DFT results

Q: What does GW (G₀W₀@PBE) give for vacancy-ordered double perovskite K2TiCl6 (Fm-3m)?
A: The calculated minimum direct band gap is 4.636 eV.

Q: What does GGA-PBE give for orthorhombic PbZrO3 (PZO) (Amm2)?
A: The direction-averaged hole mass mh (harmonic mean) is 0.625 m_0.